First-principles data

[PBEsol ΔSCF on r2SCAN+rVV10 geometries] bare, unpassivated (110) NiAl, surface Ni atom (bonded to 6 Al and 3 Ni, and to N of the adsorbate; 0.1 Å below the adsorbate-free surface's top heavy atom; one of 2 alike) beside intact adsorbed NO, adsorbate coverage of 1.08 per nm² (remark: its lab check passed, but had no case like this): binding energy of the Ni 2p3/2 photoemission line (zero at the Fermi level, calibrated using one measured line) = 852.72 eV, ΔEB(Ni 2p3/2) relative to the substrate line = -0.15 eV
[r2SCAN ΔSCF on r2SCAN+rVV10 geometries] clean (010) face of orthorhombic NiSi (Pnma, shortest axis b), surface Ni atom (bonded to 5 Si, and to C of the adsorbate; 0.2 Å above the adsorbate-free surface's top heavy atom) beside reacted Mo(CO)6 (split into C5MoO5 (on Ni and Si) and CO (on Ni)), adsorbate coverage of 0.89 per nm² (remark: its lab check passed, but had no case like this; the thin slab distorts; the surface is metastable, as it has a lower form; its calibration, in a metal, may not carry over; other products may be lower): binding energy of the Ni 2p3/2 photoemission line (zero at the Fermi level, calibrated using one measured line) = 853.48 eV